First-principles data

crystal  space group  system  theory  remark  result
a-HfO2 with an OH site density of 6.7 sites/nm²  -  reaction [C4H9S]* + Hf(MeCp)2Me2 → Me* + [C4H9S]Hf(MeCp)2Me (Hf(MeCp)2Me2 = dimethylbis(methylcyclopentadienyl)hafnium) at a full inhibitor layer of butanethiol (bound by BuSH + OH* → C4H9S* + H2O; 3.3 per nm²), 1.19 nm² supercell, gas pressure 10 Pa  transition-state theory on r2SCAN+rVV10  not checked against measurements; an unconfirmed saddle; one patch of a glass that a learned potential made; with estimated vibrations  Arrhenius activation energy of the reaction from the adsorbed state (250 °C) 1.42 eV; log10 of the prefactor of the reaction from the adsorbed state in s⁻¹ (250 °C) 10.9; log10 of the rate constant of the reaction from the adsorbed state in s⁻¹ (250 °C) -2.8; log10 of the reaction probability per collision (250 °C) -14.5
gaseous TaO(OH)2  -  name: dihydroxooxotantalum  ωB97M-V without VV10//ωB97X-D3(BJ)  not checked against measurements  mean static electronic polarizability 8.01 Å³
wurtzite GaN  -  defect pair of the H interstitial and Ca incorporated on the Ga sublattice, spin-polarized, total moment 1 μB at charge state +1 and 0 μB at charge state 0  HISS  such values missed their lab check  emission width at 0 K (electron capture at charge +1) 0.44 eV
α-cristobalite SiO2(101) terminated by 4.9 non-geminal single silanol groups per nm²  -  reaction O-Hf(C5H5)(NMe2)2* → O-HfH(C5H5)(NMe2)* + MeN=CH2 (β-hydride elimination; following O-H* + HfCp(NMe2)3 → O-Hf(C5H5)(NMe2)2* + HNMe2; the grafted Hf is bonded to one O of the surface), 1.63 nm² supercell  rev-vdW-DF2//r2SCAN+rVV10  not checked against measurements  reaction energy (to the separated products) 2.25 eV; reaction energy (to the separated products, at the best site found) 2.20 eV; reaction energy (to the adsorbed products, before desorption) 1.57 eV; desorption energy of the gaseous product 0.69 eV
melt-quenched amorphous InGaZnO4 (quench rate 270 K/ps)  -  O atom (bonded to 2 In and 1 Zn; 3.16 Å from the defect) at an O vacancy (charge 0; the missing O was bonded to 2 In and 1 Ga; nearest metals In at 1.7 Å, In at 2.1 Å, Ga at 2.4 Å, Ga at 3.1 Å and Ga at 3.4 Å)  LAK on r2SCAN geometries  such values missed their lab check; a learned potential made the glass; the structure isn't a minimum in HSE06  quadrupole coupling C_Q of ¹⁷O 5.08 MHz
Ru in place of one Si atom 0.3 Å below the Ni/Si-terminated NiSi(111) surface  -  axes b < a < c, Ru relaxes off the site  rev-vdW-DF2  this method missed its lab check on pure metals; a host atom moved far off its site  substitution energy (Ru taken from solid Ru, Si returned to solid Si) 1.66 eV; segregation energy (from the like site 4.9 Å deep, negative if this site is favored) -0.81 eV
1,2,4-triazole adsorbed on Si(100)-(2×1), with one H on each dimer atom  -  coverage 0.85 per nm², intact  ωB97M-V//r2SCAN+rVV10  not checked against measurements  adsorption energy (negative if bound) -0.34 eV
Ge-doped monoclinic ZrO2 (P21/c) with 6.25% of cation sites substituted  -  on a (001) polar-phase template at -2% epitaxial strain, in its own energetically favored orientation, one Zr30Ge2O64 quasirandom configuration  GGA-PBEsol  not checked against measurements  shortest edge of the pseudocubic cell 4.932 Å; middle edge of the pseudocubic cell 5.173 Å; longest edge of the pseudocubic cell 5.369 Å
cubic TiN  Fm-3m, No. 225  stretched along [111], otherwise unconstrained  r2SCAN meta-GGA  -  transverse strain (along [1-10], at 1% tensile strain) -0.2 %; transverse strain (along [1-10], at 2.5% tensile strain) -0.6 %; transverse strain (along [1-10], at 5% tensile strain) -1.1 %; transverse strain (along [1-10], at 7.5% tensile strain) -1.6 %; transverse strain (along [1-10], at 10% tensile strain) -2.0 %; transverse strain (along [1-10], at 12.5% tensile strain) -2.4 %
amorphous Ta2O5 with 4.7 OH per nm²  -  HfCl4 adsorbed on a full inhibitor layer of butylphosphonic acid (bound by BuPO3H2 + OH* → PC4H10O3* + H2O; 4.7 per nm²), 1.27 nm² cell  optB88-vdW//r2SCAN+rVV10  not checked against measurements; one patch of a glass that a learned potential made; the slab has a lower form  molecular adsorption energy (negative if bound) -0.66 eV
gallium zinc oxide (amorphous, 1 Ga per 5 Zn)  -  Zn atom (bonded to 4 O; 3.56 Å from the defect) at an O vacancy holding one H (charge -1; as H on metal; the missing O was bonded to 4 Zn; nearest metals Zn at 1.8 Å, Zn at 1.8 Å, Zn at 2.2 Å, Zn at 2.7 Å and Zn at 3.3 Å)  HSE06 on r2SCAN geometries  such values missed their lab check; a learned potential made the glass; metals trap two of the electrons, and in HSE06 such forms are almost never as stable as charge +1  quadrupole coupling C_Q of ⁶⁷Zn 36.2 MHz
product adduct in the gas-phase ligand-exchange reaction of RhCl3 with Zn(C2H5)2 to give Rh(C2H5)Cl2 and Zn(C2H5)Cl  -  S = 0  PW6B95-D3(BJ)//ωB97X-D3(BJ)  not checked against measurements; a ground state's spin is unsure  enthalpy at 298 K relative to the separated reactants -343.2 kJ/mol